LDA gives neutral antisite Sc on the Tl sublattice (Sc_Tl) (site 2 of 2) in rhombohedral ScTl2InBr6 (R3) (30-atom cell, from the pure elements) (remark: doubtful: it includes the strain energy of another functional's geometry) a formation enthalpy of 0.17 eV.

GGA-PBEsol gives a neutral Fe vacancy (V_Fe) (6-fold site) in rhombohedral YTi2Fe9 (R-3m) (36-atom cell, from the pure elements) (remark: doubtful: it relaxed to a cell whose proportions differ from the given one's by over 8%) a formation enthalpy of 2.40 eV.

rev-vdW-DF2 predicts that a neutral S-on-Sn antisite (next to 3 S and 3 Te) in TiSn3S4Te4 (Cm) (24-atom cell, from the pure elements) (remark: doubtful: it includes the strain energy of another functional's geometry) has a formation enthalpy of 1.13 eV.

r²SCAN predicts that a neutral Sc vacancy (8-fold site) in Sc4AgZnGa2 (R-3m) (32-atom cell, from the pure elements) has a formation enthalpy of 1.98 eV.

PET-OMat-S (machine-learned potential) gives a neutral Ti vacancy (V_Ti) (site 1 of 2) in hexagonal Ti4GaC2S (P-6m2) (32-atom cell, from the pure elements) a formation enthalpy of 4.51 eV.

HSE gives a neutral Pd vacancy (next to 4 Cu and 8 Pd) in Pd6CuBi (P4/mmm) (32-atom cell, from the pure elements) (remark: doubtful: it includes the strain energy of another functional's geometry) a formation enthalpy of 1.39 eV.

r²SCAN+SOC gives neutral antisite Pd on the Ag sublattice (Pd_Ag) in tetragonal Zr4PdAg (P4/mmm) (24-atom cell, from the pure elements) (remark: doubtful: it includes the strain energy of another functional's geometry) a formation enthalpy of -1.03 eV.

N12 predicts that neutral antisite Ga on the Ag sublattice (Ga_Ag) in hexagonal CaAg3Ga2 (P6/mmm) (36-atom cell, from the pure elements) (remark: doubtful: it includes the strain energy of another functional's geometry) has a formation enthalpy of -0.19 eV.

GGA-PBEsol predicts that neutral antisite Ag on the Sc sublattice (Ag_Sc) (next to 4 Ag, 3 Al, 1 In and 6 Sc) in rhombohedral Sc4Ag2InAl (R-3m) (32-atom cell, from the pure elements) has a formation enthalpy of 0.77 eV.

MACE-MPA-0 (machine-learned potential) gives a neutral Ta vacancy (V_Ta) (site 2 of 2) in trigonal Hf3Ta2S3Se7 (P3m1) (45-atom cell, from the pure elements) (remark: doubtful: it includes the strain energy of another functional's geometry) a formation enthalpy of 3.08 eV.

SevenNet-0+D3(BJ) (machine-learned potential) predicts that a neutral Ca vacancy (V_Ca) in tetragonal Rb2SrCaAs2 (P-4m2) (24-atom cell, from the pure elements) has a formation enthalpy of 2.35 eV.

HSE gives a neutral P vacancy (site 3 of 5) in Ba2P7Br (P21/m) (40-atom cell, from the pure elements) (remark: doubtful: it includes the strain energy of another functional's geometry) a formation enthalpy of 2.52 eV.

GGA-PBEsol gives a neutral O vacancy (V_O) in a sheet of scandium oxybromide (ScOBr) (24-atom cell, from the pure elements) a formation enthalpy of 6.53 eV.

optB86b-vdW gives neutral antisite Ta on the Si sublattice (Ta_Si) in tetragonal Ta4CoSi (I422) (24-atom cell, from the pure elements) (remark: doubtful: it includes the strain energy of another functional's geometry) a formation enthalpy of 3.87 eV.

MACE-MPA-0 (machine-learned potential) gives a neutral Se vacancy (V_Se) (site 1 of 4) in monoclinic HfZr2TaSe8 (C2/m) (24-atom cell, from the pure elements) (remark: doubtful: it includes the strain energy of another functional's geometry) a formation enthalpy of 3.21 eV.

HSE06+D3(BJ) gives a neutral S vacancy (next to 3 Ta) in Hf2TaS2Se4 (P3m1) (36-atom cell, from the pure elements) (remark: doubtful: it includes the strain energy of another functional's geometry) a formation enthalpy of 2.70 eV.

HSE gives a neutral Sc vacancy (V_Sc) in orthorhombic ScIn2N3 (Immm) (30-atom cell, from the pure elements) (remark: doubtful: it includes the strain energy of another functional's geometry) a formation enthalpy of 10.31 eV.

PET-MAD-S 1.6 (machine-learned potential) predicts that neutral antisite Sb on the As sublattice (Sb_As) (site 4 of 5) in monoclinic Ga2Al6As5Sb3 (Cm) (48-atom cell, from the pure elements) has a formation enthalpy of 0.65 eV.

GGA-PBEsol gives neutral antisite P on the As sublattice (P_As) in orthorhombic Rb2AsP2 (Fmmm) (50-atom cell, from the pure elements) a formation enthalpy of -0.17 eV.

PET-OMat-S (machine-learned potential) predicts that a neutral Na vacancy (V_Na) (9-fold site) in rhombohedral Na4CdAs2 (R-3m) (28-atom cell, from the pure elements) has a formation enthalpy of 1.46 eV.

PET-OMat-S (machine-learned potential) predicts that a neutral Ga vacancy (site 1 of 3) in ZrCu6Ga6 (C2/m) (26-atom cell, from the pure elements) has a formation enthalpy of 1.58 eV.

TM gives neutral antisite Pd on the Ag sublattice (Pd_Ag) in tetragonal Pd6NiAg (P4/mmm) (32-atom cell, from the pure elements) (remark: doubtful: it includes the strain energy of another functional's geometry) a formation enthalpy of 0.04 eV.

HSE predicts that neutral antisite Lu on the Y sublattice (Lu_Y) in orthorhombic YLu2TaO7 (Cmcm) (44-atom cell, from the pure elements) (remark: doubtful: it includes the strain energy of another functional's geometry) has a formation enthalpy of 0.42 eV.

PET-OMat-S (machine-learned potential) predicts that a neutral N vacancy (V_N) in rhombohedral Ti5Al2CN2 (R-3m) (40-atom cell, from the pure elements) has a formation enthalpy of 3.57 eV.

r²SCAN predicts that a neutral Ag vacancy (V_Ag) in a sheet of Ag2RuBr6 (36-atom cell, from the pure elements) has a formation enthalpy of 0.74 eV.

SevenNet-0 (machine-learned potential) predicts that a neutral In vacancy (next to 1 Hg and 5 Te) in In4HgTe3 (P2/c) (32-atom cell, from the pure elements) has a formation enthalpy of 0.22 eV.

MACE-MPA-0 (machine-learned potential) predicts that a neutral Si vacancy (V_Si) (site 9 of 9) in orthorhombic GeSi9C2 (Pmm2) (48-atom cell, from the pure elements) (remark: doubtful: it relaxed to a cell whose proportions differ from the given one's by over 8%) has a formation enthalpy of 0.20 eV.

LDA gives neutral antisite In on the Mg sublattice (In_Mg) in tetragonal SrMg2In9 (P4/mmm) (24-atom cell, from the pure elements) (remark: doubtful: it includes the strain energy of another functional's geometry) a formation enthalpy of 0.21 eV.

HSE gives a neutral Hf self-interstitial (Hf_i) in monoclinic Hf6N5 (C2/m) (33-atom cell, N-rich) (remark: doubtful: it includes the strain energy of another functional's geometry) a formation enthalpy of 14.79 eV.

GGA-PBEsol gives a neutral In-on-Mg antisite (next to 1 Ga, 7 In and 4 Mg) in Mg4In3Ga2 (C2/m) (36-atom cell, from the pure elements) a formation enthalpy of 0.29 eV.

HSE predicts that a neutral vanadium vacancy (Vac_V) in cubic ZrV4W (F-43m) (24-atom cell, from the pure elements) (remark: doubtful: it includes the strain energy of another functional's geometry) has a formation enthalpy of 2.81 eV.

rVV10 gives a neutral In vacancy (next to 1 Ga and 3 Se) in InGa2TeSe2 (P1) (36-atom cell, from the pure elements) a formation enthalpy of 2.28 eV.